Computed values

| Formula | System | Method | Remark | Length of the shortest hafnium–oxygen bond [angstrom] | d_max(Hf–O) [angstrom] | Hf–O(ads) bond length [angstrom] |
|---|---|---|---|---|---|---|
| pristine monoclinic HfO2(-111) | surface Hf atom (bonded to 6 O, and to O of the adsorbate; 1.2 Å below the adsorbate-free surface's top heavy atom) beside reacted tBuOH (split into C4H9O (on Hf) and H (on O)), coverage 0.76 per nm² | r2SCAN+rVV10 | other products may be lower | 2.10 | 2.33 | 1.95 |